Within ωB97X-D3(BJ), gaseous SiMeEt⁺ (doublet, cation of: ethyl(methyl)silicon) is found to have a minimum center–ligand bond length r(Si–C) of 1.836 Å, a maximum centre-to-ligand Si–C distance of 1.845 Å and an angle between two Si–C bonds of 120 degrees. gaseous SiMe3(CF3) was studied in PBE0-D3(BJ), where its shortest center-to-ligand Si-C distance equals 1.863 Å, its largest Si-C separation between central Si and a ligand C equals 1.939 Å, its partial charge on the central Si from IAO population analysis equals 1.14 e and its Bader charge of the central Si atom equals 2.83 e. gaseous Si(allyl)F3 was studied in PBE0-D3(BJ), where its shortest center-to-ligand Si-C distance equals 1.841 Å, its largest Si-C separation between central Si and a ligand C equals 3.729 Å, its d(Si-F), centre to ligand equals 1.579 Å, its partial charge on the central Si from IAO population analysis equals 1.94 e and its Bader charge of the central Si atom equals 3.21 e. Within ωB97X-D3(BJ), gaseous Si(CH2SiMe3)(OMe)3⁺ (doublet, in loosely held pieces, cation of: trimethoxy(trimethylsilylmethyl)silane) is found to have a shortest Si–C interatomic distance of 1.842 Å and a shortest Si–O interatomic distance of 1.603 Å. SiC (carborundum) [P6_3mc] (4H phase, compressed in the [0001] direction, lateral and shear stresses relaxed) was studied in DFT (r2SCAN) (remark: past the first instability in r2SCAN), where its minimum Si–C distance at maximum stress among atoms that are neighbors in the unstrained crystal equals 1.76 Å and its maximum Si–C bond length at peak stress (bonds as defined in the unstrained crystal) equals 1.91 Å. gaseous SiMe2(iPr) (name: isopropyldimethylsilicon) was studied in ωB97X-D3(BJ), where its minimum center–ligand bond length r(Si–C) equals 1.882 Å, its maximum centre-to-ligand Si–C distance equals 1.896 Å, its smallest C–Si–C bond angle equals 110 degrees and its θ_max(C–Si–C) equals 111 degrees. An ordered alloy with C on 1 of 16 Si sites in Si [Fd-3m] (neutral Si15C cell of symmetry F-43m, in tension along [111], other stresses relaxed) was studied in DFT (r2SCAN) (remark: the structure may change to another form before the highest stress), where its minimum Si–C distance at maximum stress among atoms that are neighbors in the unstrained crystal equals 1.9 Å, its maximum Si–C bond length at peak stress (bonds as defined in the unstrained crystal) equals 3.93 Å, its min. Si-Si distance at max. stress (neighbors defined at zero strain) equals 2.27 Å and its d_max(Si–Si) at peak stress over the neighbour pairs of the undeformed lattice equals 2.70 Å.